Crystal; Symmetry; System; Method; Seebeck coefficient with 10¹⁹ holes per cm³ at 600 K from the bands alone [μV/K]; Conductivity mass with 10¹⁹ holes per cm³ at 600 K [mₑ]; Complexity factor with 10¹⁹ holes per cm³ at 600 K; Peak power factor with holes at 600 K for 10 fs [μW/(cm K²)]; Peak power factor with holes at 600 K for 10 fs along the best axis [μW/(cm K²)]; Ratio of the best axis's peak power factor with holes at 600 K to the worst axis's at that doping
ordered ZnTe0.2Se0.8; No. 119; temperature: 600, bands: hse06, doping: 19; Boltzmann transport at a constant relaxation time (r2SCAN's bands fitted to HSE06's, with spin-orbit coupling); 378; 0.79; 1.3; 34.4; 50.2; 18.7